Relaxed structures from a DFT study of the reaction O-H* + Ta(NMe2)5 → O-Ta(NMe2)4* + HNMe2 (first ligand exchange) on chlorinated α-Al2O3(0001), with 5.1 terminal Cl and 5.1 bridging OH per nm²

They can include metastable forms and reference structures, such as a clean host or a free molecule. Learned potentials proposed many of the starting structures, and made any amorphous part.

A slab (Al56C8Cl14H37N4O84Ta), relaxed in r2SCAN+rVV10 with the first 49 atoms held:
204
Lattice="12.5758 0 0 -6.2879 10.891 0 0 0 32.5" pbc="T T F"
Cl 7.958 1.451 6
Cl 3.473 2.996 6
Cl -1.035 4.543 6
Cl 7.07 6.114 6
Cl 2.557 7.667 6
Cl -1.926 9.218 6
Cl 6.163 10.778 6.001
H 1.761 1.189 7.833
H 9.84 2.75 7.829
H 5.354 4.301 7.833
H 0.86 5.86 7.831
H -3.632 7.416 7.831
H 4.453 8.972 7.831
H -0.038 10.528 7.832
Al 7.937 1.525 8.087
Al 3.446 3.079 8.087
Al -1.046 4.635 8.087
Al 7.04 6.192 8.087
Al 2.547 7.748 8.087
Al -1.944 9.303 8.087
Al 6.141 10.86 8.087
O 1.212 1.088 8.631
O 9.296 2.645 8.631
O 4.805 4.2 8.631
O 0.312 5.756 8.629
O -4.177 7.312 8.631
O 3.905 8.868 8.629
O -0.585 10.424 8.63
O 10.987 0.624 8.8
O 3.785 1.535 8.829
O 6.496 2.179 8.801
O -0.706 3.09 8.828
O 2.005 3.735 8.8
O 7.378 4.646 8.828
O -2.487 5.291 8.801
O 2.886 6.202 8.827
O 5.598 6.847 8.8
O -1.605 7.758 8.828
O 1.106 8.403 8.801
O 6.479 9.314 8.828
O -3.385 9.958 8.801
O 1.988 10.87 8.827
Al 5.338 1.126 9.641
Al 0.847 2.682 9.64
Al 8.931 4.238 9.641
Al 4.44 5.794 9.639
Al -0.051 7.35 9.64
Al -4.543 8.906 9.64
Al 3.542 10.462 9.64
Al 2.739 0.524 9.993
Al 10.818 2.081 9.98
Al 6.319 3.634 9.982
Al 1.837 5.184 9.994
Al -2.648 6.743 9.988
Al 5.429 8.297 9.983
Al 0.935 9.852 9.982
O 4.3 0.078 10.887
O 6.733 0.545 10.894
O 9.617 0.97 10.92
O -0.184 1.638 10.89
O 2.254 2.094 10.934
O 5.107 2.513 10.92
O 7.898 3.194 10.864
O 10.347 3.656 10.915
O 0.626 4.067 10.938
O 3.407 4.745 10.881
O 5.848 5.221 10.904
O 8.714 5.637 10.918
O -1.074 6.291 10.891
O 1.354 6.758 10.908
O 4.223 7.188 10.914
O 7.005 7.864 10.879
O -3.131 8.331 10.915
O -0.269 8.743 10.908
O 2.515 9.412 10.866
O 4.956 9.892 10.912
O -4.764 10.305 10.938
Al 12.558 0.015 11.709
Al 8.051 1.556 11.705
Al 7.167 6.232 11.732
Al 2.682 7.775 11.727
Al -1.793 9.336 11.732
Al 3.58 3.121 11.761
Al -0.904 4.665 11.765
Al 5.386 1.029 12.248
Al 8.997 4.163 12.218
Al 4.5 5.699 12.247
Al -4.451 8.811 12.247
Al 3.599 10.366 12.236
Al 0.934 2.591 12.281
Al 0.037 7.212 12.259
O 8.342 0.091 12.996
O 6.719 2.046 13.047
O 7.468 4.749 13.035
O -1.509 7.84 13.037
O 1.335 8.256 13.04
O 11.246 0.498 13.093
O 3.869 1.628 13.111
O 9.137 2.532 13.06
O -0.613 3.15 13.105
O 2.238 3.588 13.097
O 4.711 4.05 13.053
O -2.238 5.132 13.061
O 2.967 6.312 13.055
O 5.837 6.72 13.074
O 8.281 7.177 13.096
O 3.799 8.745 13.056
O 6.56 9.372 13.066
O -3.158 9.839 13.097
O -0.706 10.285 13.09
O 1.076 0.968 13.19
O 0.225 5.586 13.169
Al 10.65 2.096 13.916
Al 6.261 3.63 13.966
Al -2.702 6.713 13.968
Al 5.316 8.293 13.997
Al 0.888 9.839 13.988
Al 2.665 0.571 14.108
Al 1.849 5.154 14.15
Al 8.115 1.451 14.291
Al 7.259 6.14 14.33
Al 2.732 7.721 14.311
Al -1.739 9.244 14.307
Al 6.363 10.702 14.279
Al 3.665 3.085 14.374
Al -0.77 4.526 14.402
O 6.978 0.413 15.143
O 9.681 1.051 15.079
O 8.819 5.703 15.128
O 4.29 7.319 15.12
O -2.892 8.171 15.134
O -0.2 8.845 15.146
O 2.392 9.358 15.135
O 5.235 2.615 15.182
O -1.978 3.474 15.195
O 3.311 4.643 15.238
O 6.103 5.078 15.151
O -4.718 10.411 15.206
O 2.554 2.026 15.311
O 7.78 3.048 15.299
O 0.713 4.131 15.327
O -1.205 6.159 15.327
O 1.602 6.687 15.252
O 5.184 9.819 15.251
O 6.908 7.716 15.43
O -2.112 10.814 15.384
Al 9.13 4.15 15.848
Al 4.596 5.719 15.751
Al 5.551 1.043 15.866
Al 0.124 7.32 15.898
Al -4.3 8.844 15.872
H 1.974 9.213 16.02
H 7.206 2.97 16.08
H -1.778 6.11 16.112
Al 3.75 10.504 16.052
H 6.348 7.517 16.209
H -2.561 10.601 16.227
Al 1.561 3.002 16.4
H 2.742 4.995 17.296
H 4.342 3.324 17.444
O 0.963 1.918 17.639
Cl 10.817 1.118 17.688
N 2.429 4.154 17.769
Cl 4.978 6.207 17.821
Cl 2.71 9.509 17.799
Cl 8.798 4.337 17.924
Cl -3.729 9.096 17.899
H 5.745 9.492 17.925
Cl 5.728 0.954 17.97
Cl -0.302 7.317 17.977
C 3.618 3.416 18.249
H 3.298 2.425 18.552
H 0.692 5.052 18.562
C 1.623 4.62 18.914
H -1.147 3.932 19.038
H 6.509 8.328 19.018
C 5.841 9.191 18.967
H 4.09 3.929 19.086
Ta 0.302 1.276 19.284
H 4.851 8.887 19.316
H 3.057 0.215 19.393
H 2.181 5.388 19.457
H 1.434 3.783 19.58
N 6.36 10.274 19.788
C -1.355 3.684 20.077
H 10.137 3.717 20.204
C 3.055 0.736 20.349
H 3.951 1.365 20.39
N -0.858 2.362 20.411
N 1.847 1.533 20.52
H -0.905 4.449 20.723
H -5.105 8.946 20.988
C 6.719 9.737 21.095
H -3.146 10.874 21.143
H 10.068 1.742 21.551
H 5.837 9.292 21.573
C 11.15 1.876 21.658
C 1.947 2.339 21.719
H 2.844 2.973 21.686
H 1.075 2.98 21.833
H -5.46 10.51 21.75
H 11.587 0.921 21.946
H -1.25 2.596 22.467
H 2.036 1.709 22.617
